Simulation summary

DFT (LDA) run on Al2PSb [Cm] finished: density of states within about 0.2 eV of the Fermi energy = 0.356 states/eV per atom
DFT-PBE run on orthorhombic VSeO₅ [Pnma], at the lattice parameters of SnSeO₅ finished: largest single-site spin moment (m_max) = 0.827 μB